Calculated properties

Within RPBE//rev-vdW-DF2, the reaction 2 Co(acac)3(g) + 11 Si2Cl6(g) → Co2Si(s) + 21 SiCl2(g) + 9 C2H2(g) + 12 CO(g) + 24 HCl(g) (acac: acetylacetonate) (remark: this method missed its lab check, putting depositions too far uphill) is found to have a reaction energy from total electronic energies of 76.35 eV, a free energy of reaction, ΔG_r, at 200 °C and a partial pressure of 1 bar for each gas of 30.57 eV, a free energy of reaction, ΔG_r, at 300 °C and a partial pressure of 1 bar for each gas of 22.22 eV and a free energy of reaction, ΔG_r, at 400 °C and a partial pressure of 1 bar for each gas of 13.91 eV.
A freestanding 3.09-nm-thick (101)-oriented thin film of intermetallic Os2Al3 (I4/mmm, no. 139) (51 atomic layers, symmetric Al termination, as-cut d_12 = 0.59 Å to the subsurface Al layer, T = 300 K, I ∥ [010]) was studied in RPBE on rescaled r2SCAN geometries (remark: not checked against measurements; functionals differ widely on its moments), where its Sharvin conductance per width G_Sh/W at a Fermi-level offset of -0.2 eV equals 27.6 G₀/nm, its Sharvin conductance per width G_Sh/W at a Fermi-level offset of -0.1 eV equals 22.6 G₀/nm, its Sharvin conductance per width G_Sh/W at a Fermi-level offset of +0.1 eV equals 19.5 G₀/nm and its Sharvin conductance per width G_Sh/W at a Fermi-level offset of +0.2 eV equals 16.7 G₀/nm.
The etch step (*N)SiF3 + H2O(g) → *NH + SiF3(OH)(g) (H2O breaking the last Si-N back bond; once the site has reacted with 2 HF) on amorphous Si3N4 functionalized with NH2 (4.3/nm²) and NH (4.3/nm²) (reacting Si initially has nearest neighbors F at 1.58, 1.58 and 1.58 Å and N at 1.67 Å and loses its bond to the one at 1.67 Å, 1.16 nm² cell) was studied in HSE06-D3(BJ)//r2SCAN+rVV10 (remark: not checked against measurements; its edge-sharing tetrahedra may be unusually reactive; one patch of a glass that a learned potential made; one site of one small amorphous model; the surface is metastable, as it has a lower form), where its E(separated products) − E(separated reactants) equals 0.34 eV, its reaction energy from separated reactants to adsorbed products equals -0.68 eV and its E_des of the gaseous product equals 1.03 eV.
aqueous etching of the Si-C bond of SiF3-CH2SiH3, a cluster model of SiC or SiCO, by a pair of HF molecules (explicit solvation by 3 extra waters, 1 molar etchant in preassociated form, associative channel) was studied in ωB97M-V/C-PCM//B3LYP-D4 (remark: this method missed its lab check; the change with temperature is unreliable), where its log10 of the per-bond transition state theory rate in s⁻¹ at 80 °C with 1 M preformed etchant complex equals -11.7.
The reaction O-H* + Si2Cl6 → O-Si(SiCl3)Cl2* + HCl (first ligand exchange; SiCl3 = trichlorosilyl) on 4H-SiC(0001), with one OH on each top Si atom (lateral cell size 0.98 nm²) was studied in r2SCAN+rVV10 (remark: this method missed its lab check on barriers; on the hexagonally stacked one of this polytype's two terraces), where its E_act (adsorbed reactants → TS) equals 1.76 eV, its ΔE_TS (vs. separated reactants) equals 1.23 eV, its reverse activation barrier E_a,r with respect to the adsorbed products equals 1.64 eV and its overall E_a (max. rise from any state to a later state, incl. desorption) equals 1.76 eV.
Within DD-PBE0 on HSE06 geometries, Mn on Ga's site in wurtzite GaN (P63mc) (charge +1, spin 3/2, about Cs symmetry, nucleus: Ga with 4 N at 1.93 to 2.00 Å, 3.16 Å from the atom with the most spin, mean of 2 alike) is found to have a nuclear quadrupole coupling constant (NQCC) of gallium-69 of 16.1 MHz and a ∫(ρ↑ − ρ↓) dV over the atom's Voronoi cell of 0.005 electrons.
a HfSe2-supported HfSSe layer (S-Hf-Se bottom to top) under the AbC AbC → AbC BcA sliding transition (atomic planes listed from the bottom, A/B/C for anions, layers strained to share one in-plane unit cell) was studied in LDA (remark: not checked against measurements; rough, as the gap is nearly or fully closed; the LDA lacks long-range dispersion), where its AbC AbC-stacked interlayer binding energy equals 12.84 meV Å⁻².
An ordered monolayer of the amine C18H39N (R-NH2 → RNH2*, R = octadecyl) on uncovered (110) surface of GeO2 with the rutile structure (coverage 4.2 molecules nm⁻², 3 per surface cell) was studied in r2SCAN+rVV10 on rev-vdW-DF2 geometries (remark: this kind of calculation missed its lab check; sensitive to the slab's thickness; such changes were mostly too negative; not every molecule is bonded to the surface), where its work function shift ΔΦ on coating (vacuum-level step, excluding band bending) equals -3.05 eV.